Calculated properties

Task: estimate the mTASK result for ZnAg2GeSe3Te (space group Amm2).
Answer: electronic density of states near the Fermi level (within about 0.4 eV) 0.185 states/eV per atom

Task: estimate the PBEsol+SOC result for CuFeSbAsO6 (space group R3) (remark: doubtful: the gap is so narrow that the bands may be crossed or inverted).
Answer: calculated bandgap 0.03 eV